{"formula": "PbLuCuS₃", "sg": "Cmcm, No. 63", "xc": "r2SCAN", "energy separation between the two highest valence bands [eV]": 0.00}
{"formula": "Ti₄NiZn₅", "sg": "P4/mmm, No. 123", "xc": "r2SCAN", "color coordinate L*": 76, "CIELAB a* (+ red, − green)": 3, "colour coordinate b*": -1, "CIELAB chroma C*": 4}
{"formula": "C₁₈H₁₈Cu₃N₁₈Na₂O₆", "sg": "P1̄, No. 2", "xc": "r2SCAN+rVV10", "mean atoms-in-molecules (AIM) charge on Na [e]": 0.90, "mean atoms-in-molecules (AIM) charge on Cu [e]": 1.14, "mean atoms-in-molecules (AIM) charge on C [e]": 0.27, "mean atoms-in-molecules (AIM) charge on O [e]": -1.20, "mean atoms-in-molecules (AIM) charge on N [e]": -0.22, "mean atoms-in-molecules (AIM) charge on H [e]": 0.06}
{"formula": "cubic NaTaO3", "sg": "Pm-3m", "xc": "r2SCAN", "energy separation between the two highest valence bands [eV]": 0.00}
{"formula": "ZrCo₃Ga₂", "sg": "P3̄m1, No. 164", "xc": "r2SCAN", "ρλ figure of merit along the worst transport axis [×10⁻¹⁶ Ω m²]": 36.2}
{"formula": "Gd₄Al₄O₁₁", "sg": "Pm, No. 6", "xc": "r2SCAN", "mean atoms-in-molecules (AIM) charge on Gd [e]": 2.06, "mean atoms-in-molecules (AIM) charge on Al [e]": 2.33, "mean atoms-in-molecules (AIM) charge on O [e]": -1.60}
{"formula": "Fe₂Rh₃Si", "sg": "Cmmm, No. 65", "xc": "r2SCAN", "plasma frequency [eV]": 4.22, "root mean square (RMS) electron velocity on the Fermi surface [×10⁵ m/s]": 4.34, "bulk resistivity × electron mean free path [×10⁻¹⁶ Ω m²]": 14.9, "lowest Drude plasma frequency [eV]": 3.53, "largest principal value of ωp [eV]": 4.88, "product of resistivity and electron mean free path along the most favourable axis [×10⁻¹⁶ Ω m²]": 11.5}
{"formula": "PdSe₂", "sg": "Cmce, No. 64", "xc": "r2SCAN+rVV10", "plasma frequency [eV]": 2.73, "root mean square (RMS) electron velocity on the Fermi surface [×10⁵ m/s]": 4.46, "bulk resistivity × electron mean free path [×10⁻¹⁶ Ω m²]": 31.1, "lowest Drude plasma frequency [eV]": 2.06, "largest principal value of ωp [eV]": 3.15, "product of resistivity and electron mean free path along the most favourable axis [×10⁻¹⁶ Ω m²]": 24.0}
{"formula": "GdCu₂O₄", "sg": "I4₁/a, No. 88", "xc": "r2SCAN", "Gd 5d electron count per atom (filled states)": 1.2, "Gd 5d-band center vs. VBM (occupied states) [eV]": -3.80, "Gd 4f electron count per atom (filled states)": 7.1, "Gd 4f-band center vs. VBM (occupied states) [eV]": -3.15, "Cu 3d electron count per atom (filled states)": 9.1, "Cu 3d-band center vs. VBM (occupied states) [eV]": -3.14}
{"formula": "C12H6MnN2O4", "sg": "C2/c", "xc": "r2SCAN+rVV10", "magnitude of the N quadrupole coupling constant [MHz]": 3.88, "N NQR frequency ν_NQR (highest line) [MHz]": 3.07}
{"formula": "RbLiSnSe₂", "sg": "C2/m, No. 12", "xc": "HSE06", "theoretical minimum direct band gap [eV]": 1.95, "theoretical band gap including spin-orbit coupling [eV]": 1.74, "theoretical direct gap Eg,dir with spin-orbit coupling included [eV]": 1.92}
{"formula": "MgNiCu", "sg": "Imma", "xc": "r2SCAN", "bulk elastic modulus [GPa]": 121}
{"formula": "TiMnFe₂", "sg": "P4/mmm, No. 123", "xc": "r2SCAN", "saturation magnetic polarisation Js [T]": 1.47, "spin polarization at EF [%]": -78}
{"formula": "Sc₃Bi₂As", "sg": "Fddd, No. 70", "xc": "r2SCAN+rVV10", "orbital-resolved DOS at EF for Sc 3d (eV⁻¹ per Sc atom)": 0.22, "orbital-resolved DOS at EF for Bi 6s (eV⁻¹ per Bi atom)": 0.001, "orbital-resolved DOS at EF for Bi 6p (eV⁻¹ per Bi atom)": 0.11, "orbital-resolved DOS at EF for As 4s (eV⁻¹ per As atom)": 0.001, "orbital-resolved DOS at EF for As 4p (eV⁻¹ per As atom)": 0.046}
{"formula": "Na₂ReH₉", "sg": "Pnma, No. 62", "xc": "r2SCAN", "Re 5d electron count per atom (filled states)": 6.1, "Re 5d-band center vs. VBM (occupied states) [eV]": -1.35, "H 1s electron count per atom (filled states)": 1.2, "H 1s-band center vs. VBM (occupied states) [eV]": -1.42}
{"formula": "Cs₂CrSe₂S", "sg": "C2/c, No. 15", "xc": "r2SCAN+rVV10", "Cs 5p electron count per atom (filled states)": 6.0, "Cs 5p-band center vs. VBM (occupied states) [eV]": -8.69, "Cr 3d electron count per atom (filled states)": 4.8, "Cr 3d-band center vs. VBM (occupied states) [eV]": -2.44, "Se 4p electron count per atom (filled states)": 4.8, "Se 4p-band center vs. VBM (occupied states) [eV]": -2.35}
{"formula": "Th₂Os₂Ge₂C", "sg": "C2/m, No. 12", "xc": "r2SCAN", "N(EF) including spin-orbit coupling [per eV per atom]": 0.62}
{"formula": "Mg3Zr4", "sg": "P63/m", "xc": "r2SCAN", "hyperbolic spectral bandwidth Δ(ħω) [eV]": 0.00, "mean interband ε″ (800–2500 nm)": 48}
{"formula": "SrRh6Si4", "sg": "P-6m2", "xc": "r2SCAN", "absorptive part of the interband relative permittivity at 3 eV": 13, "absorptive part of the interband relative permittivity at 5 eV": 7.9}
{"formula": "Ti₂NiSi₂", "sg": "C2/m, No. 12", "xc": "r2SCAN", "remark": "metallic, and in good metals electrons carry most of the heat", "bulk-to-shear modulus ratio": 2.17, "longitudinal wave velocity [km s⁻¹]": 7.39, "transverse sound velocity [km s⁻¹]": 3.95, "average sound velocity [km s⁻¹]": 4.42, "TD [K]": 548, "minimum lattice thermal conductivity κ_min [W m⁻¹ K⁻¹]": 1.5}
{"formula": "CaCd₂", "sg": "Imma, No. 74", "xc": "r2SCAN", "bare intraband plasma frequency ħω_p [eV]": 4.83, "minimum unscreened ħω_p over polarizations [eV]": 4.77, "energy of the lowest-lying plasmon [eV]": 8.43, "plasmonic FOM (−Re ε/Im ε) at 633 nm": 0.95, "solar absorptance of an opaque sample [%]": 31, "luminous transmittance of a 10 nm thick film [%]": 32}
{"formula": "Cs₂CdBr₂Cl₂", "sg": "I4/mmm, No. 139", "xc": "r2SCAN+rVV10", "energy separation between the two highest valence bands [eV]": 0.05}
{"formula": "NaScF₄", "sg": "P3₁, No. 144", "xc": "r2SCAN + SOC", "spin-orbit-induced spin splitting in the valence band [meV]": 4, "CB spin splitting [meV]": 6}
{"formula": "LaCo₄Sn₆", "sg": "I4̄2m, No. 121", "xc": "r2SCAN", "plasma frequency [eV]": 2.36, "root mean square (RMS) electron velocity on the Fermi surface [×10⁵ m/s]": 2.89, "bulk resistivity × electron mean free path [×10⁻¹⁶ Ω m²]": 30.1, "lowest Drude plasma frequency [eV]": 1.97, "largest principal value of ωp [eV]": 2.53, "product of resistivity and electron mean free path along the most favourable axis [×10⁻¹⁶ Ω m²]": 26.7}